Calculated properties

Calculations on a surface Hf atom (bonded to 5 O and H, and to C of the adsorbate; 0.8 Å below the adsorbate-free surface's top heavy atom) beside intact adsorbed AlEt3 on bare, unpassivated (001) surface of the monoclinic polymorph of HfO2 (adsorbate coverage of 0.95 per nm²) with r²SCAN ΔSCF on r²SCAN+rVV10 geometries (remark: its lab check passed, but had no case like this; the surface is metastable, as it has a lower form; at best metastable, as a reacted form is lower; less sure for a transition metal in a compound) yield a hafnium 4f7/2 core-electron binding energy shift (ΔCEBE) from the same level in the substrate of 0.07 eV, an initial-state part of BE(Hf 4f7/2) − BE(substrate Hf 4f7/2) of 0.09 eV and a final-state component of the Hf 4f7/2 CLS (referenced to the substrate line) of -0.02 eV.